1. Ca2BrI3 (#156): PBE+D3(BJ) wavenumber of the lowest-lying optical phonon at the Brillouin zone centre (negative if imaginary) 20.09 cm-1, ε∞ (isotropic average) 3.728, directionally averaged long-wavelength refractive index 1.931, ne − no -0.081
2. WMoS2Se2 (Cm): PBE+D3(BJ) mean atomic volume 18.5 A^3/atom
3. Ta3NbS8, two-dimensional structure, +2% equibiaxial in-plane strain: PET-MAD-S 1.6 (machine-learned potential) strain energy 9.741 meV atom⁻¹, mean in-plane 2D stress (positive = tensile) 2.365 N/m
4. YScAlN3 (#44), pressure: 12 GPa: BLYP direction-averaged hole mass mh (harmonic mean) 0.405 mₑ
5. calcite-type ScBO3 (#167), pressure: 6 GPa: PBE0 calculated direct band gap 7.137 eV
6. PbRhAs2 (#160), pressure: 4 GPa: PBEsol lattice parameter along the a axis 3.847 Å, c lattice constant 22.21 Å, theoretical density 8.050 g/cm3, ⟨dNN⟩ 2.429 Å, mean distance between the rhodium site and the 4 closest atoms 2.337 Å
7. ScInO3 (#155): PBEsol (remark: doubtful) direction-averaged hole mass mh (harmonic mean) 1.473 mₑ
8. SbI3 (P-31m): PBE+D3(BJ) (remark: without LO-TO splitting) top zone-centre optical mode 165 cm-1; vs lab value: SbI3 (R-3): highest zone-centre phonon 177 cm⁻¹ (powder, Au mode, dispersed in Nujol, infrared absorption)
9. LaFePtSn2 (I-4m2): MACE-MPA-0 (machine-learned potential) formation energy -0.47 eV/atom
10. Zr8CN7 (C2/m): PBE mean atomic volume 12.2 A^3/atom
11. Ru4Ge3C (#146), uniaxial [0001] strain of +1.5%: optB88-vdW mean atomic volume 14.3 A^3/atom
12. orthorhombic perovskite BaTiO3, ε_biax = -1.2% in the (100) plane: SevenNet-l3i5 (machine-learned potential) strain energy 1.426 meV atom⁻¹, average in-plane stress (σxx + σyy)/2 (tensile > 0) -1.467 GPa
13. PbHgSTe (#156): PET-OMat-S (machine-learned potential) (remark: without LO-TO splitting) top zone-centre optical mode 166 cm-1
14. SnGe (Imm2), +0.5% biaxial strain in the (001) plane: PBE distance from Sn to its farthest first-shell neighbor 2.870 Å, strain perpendicular to the (001) plane -0.428 %
15. Ga4Te3S (P3m1): PET-OMat-S+D3(BJ) (machine-learned potential) bulk elastic modulus 25 GPa
16. SrCaO2 (P-6m2), -1% uniaxial strain along [1-100]: PBE direction-averaged hole mass mh (harmonic mean) 0.811 mₑ